Calculated properties

At the transition-state theory on optB88-vdW//r²SCAN+rVV10 (no better than guessing on published processes) level, the initial uptake of Mo(CO)6 after the inhibitor 1,3-dimethylimidazol-2-ylidene (100 Pa; a layer with a one-molecule gap in each cell wherever it stays) on bare Mo(110) against amorphous Si3N4 having 4.3 NH2 and 4.3 NH sites per nm² (precursor pressure at the surface 10 Pa) (remark: r2SCAN+rVV10 missed its lab check on sticking probabilities; first steps on ideal surfaces, not a film's selectivity; one patch of a glass that a learned potential made; the slab has a lower form; this approach missed its lab check on selectivity; uptake on Mo(110) is rough) shows a log10 of the uptake rate on Mo(110) over that on Si3N4 (150 °C) of 10.4, a log10 of the uptake rate on Mo(110) over that on Si3N4 (250 °C) of 9.2 and a log10 of the uptake rate on Mo(110) over that on Si3N4 (350 °C) of 8.4.